Simulation summary

With Slack's formula on optB86b-vdW's elastic constants, we obtain for GeSiSe3 [C2/m, no. 12] a Slack-model lattice thermal conductivity κ_L at room temperature of 1.8 W/(m·K).
Calculations on Ag2InAlSe4 [I-4, no. 82] with Slack's formula on r2SCAN's elastic constants yield a Slack-model lattice thermal conductivity κ_L at room temperature of 0.8 W/(m·K).
With Slack's formula on r2SCAN+rVV10's elastic constants, we obtain for wurtzite GaN [P63mc] a Slack-model lattice thermal conductivity κ_L at room temperature of 41.3 W/(m·K). As measured, it has a thermal conductivity of 2.3 W/(cm K) (wurtzite).
With Slack's formula on r2SCAN's elastic constants, we obtain for CaZn2N2 [P-3m1, no. 164] a Slack-model lattice thermal conductivity κ_L at room temperature of 34.5 W/(m·K).